Computed values

Q: What does PET-OMAD-S (machine-learned potential) give for TiNi (space group P4/nmm) (+3% biaxial strain in the (001) plane, other dimensions held)?
A: The energy relative to the unstrained cell is 22.00 meV/atom and the mean in-plane stress, positive in tension is 8.382 GPa.

Task: estimate the PET-MAD-S 1.6+D3(BJ) (machine-learned potential) result for Al3GaN4 (space group P3m1) (+3% shear strain between [1-100] and [0001]).
Answer: energy relative to the unstrained cell 3.347 meV/atom and shear stress 3.352 GPa

Q: What does DFT-PBE give for CdHgZnSe3 (space group Imm2) (-2.25% uniaxial strain along [100], other dimensions held)?
A: The energy relative to the unstrained cell is 3.516 meV/atom and the uniaxial stress, positive in tension is -1.727 GPa.

Task: estimate the PET-OMat-S (machine-learned potential) result for an atomically thin sheet of MoS<sub>2</sub> (uniaxially strained by +3% along a shortest lattice vector, transverse dimensions unchanged).
Answer: energy relative to the unstrained cell 9.433 meV/atom and uniaxial stress, positive in tension 3.325 N/m

Q: What does DFT-PBEsol give for ilmenite-type GeMnO<sub>3</sub> (uniaxial strain ε = -2.4% along [0001])?
A: The energy relative to the unstrained cell is 3.676 meV/atom and the uniaxial stress, positive in tension is -4.623 GPa.

Task: estimate the MACE-MPA-0 (machine-learned potential) result for In2Al5AsSb4P2 (space group Cm) (-0.5% uniaxial strain along [100]).
Answer: energy relative to the unstrained cell 0.109 meV/atom and uniaxial stress, positive in tension -0.251 GPa

Q: What does DFT-PBE give for SnGeO4 (space group Cmmm) (-1% biaxial strain in the (001) plane)?
A: The energy relative to the unstrained cell is 2.344 meV/atom and the mean in-plane stress, positive in tension is -3.080 GPa.

Task: estimate the DFT-PBEsol result for Al<sub>3</sub>As<sub>2</sub>Sb (space group P3m1, #156) (uniaxial strain ε = -1.5% along [1-100]).
Answer: energy relative to the unstrained cell 1.671 meV/atom and uniaxial stress, positive in tension -1.400 GPa

Q: What does DFT-r2SCAN give for CdZn2O3 (space group Imm2) (+1.5% biaxial strain in the (001) plane)?
A: The energy relative to the unstrained cell is 1.300 meV/atom and the mean in-plane stress, positive in tension is 1.039 GPa.

Q: What does PET-OMAD-S (machine-learned potential) give for an atomically thin sheet of S<sub>6</sub>Sn<sub>2</sub>Ti (strained +0.75% along both in-plane axes)?
A: The energy relative to the unstrained cell is 1.068 meV/atom and the mean in-plane stress, positive in tension is 0.608 N/m.

Q: What does DFT-PBE give for HfNiGe (space group F-43m) (+2% biaxial strain in the (001) plane)?
A: The energy relative to the unstrained cell is 10.68 meV/atom and the mean in-plane stress, positive in tension is 5.046 GPa.

Task: estimate the GFN1-xTB (tight binding) result for Co<sub>3</sub>NiSi<sub>8</sub> (space group I4/mmm, #139) (uniaxial strain ε = +0.75% along [110]).
Answer: energy relative to the unstrained cell 0.256 meV/atom and uniaxial stress, positive in tension 0.804 GPa